reaction [Cu(C₄H₅O₆)(H₂O)₅]⁺ ⇌ [Cu(C₄H₄O₆)(H₂O)₃] + 2 H₂O + H⁺ in aqueous solution, ligand, in any protonation state: L-tartrate
functional: ωB97M-V/C-PCM//B3LYP-D4 with no outer waters and a literature proton hydration energy
remark: the same calculation in ωB97M-V/SMD missed its lab check
pKa at 25 °C: -3.1

the aqueous equilibrium [Cu(C2H4NO2)(H2O)] ⇌ [Cu(C2H4NO2)(OH)]⁻ + H⁺, ligand, in any protonation state: glycinate
functional: ωB97M-V/SMD//B3LYP-D4 with 12 explicit outer waters
remark: this method missed its lab check; the method's mean absolute error on like measurements is 1.6 log units
pKa at 25 °C: 9.0
standard Gibbs energy of reaction at 25 °C: 51.4 kJ/mol

the aqueous equilibrium [Y(NH3)(H2O)7]³⁺ ⇌ [Y(NH3)(OH)(H2O)6]²⁺ + H⁺
functional: r2SCAN-D4/SMD//B3LYP-D4 with no outer waters and a literature proton hydration energy
remark: the same calculation in ωB97M-V/SMD missed its lab check; the method's mean absolute error on like measurements is 4.0 log units
pKa at 25 °C: 8.3

H⁺ dissociation from aqueous [MoO₃F(H₂O)₂]⁻ to form [MoO₃F(OH)(H₂O)]²⁻
functional: r2SCAN-D4/SMD//B3LYP-D4 with 12 explicit outer waters
remark: the same calculation in ωB97M-V/SMD missed its lab check; the method's mean absolute error on like measurements is 2.6 log units
pKa at 25 °C: 7.3